C (space group Fd-3m), B–Ge complex (BC–GeC), charge 0, spin 1/2, about C3v symmetry, nucleus: C with 4 C at 1.53 to 1.55 Å, 2.29 Å from the atom with the most spin, mean of 3 alike by HSE => smallest-magnitude principal value of the ¹³C hyperfine tensor 19.4 MHz, middle principal component of the carbon-13 HFC tensor (ordered by magnitude) 19.6 MHz, principal ¹³C hyperfine coupling constant of largest magnitude 36.7 MHz, core spin-polarisation contribution to the ¹³C Fermi contact term -5.56 MHz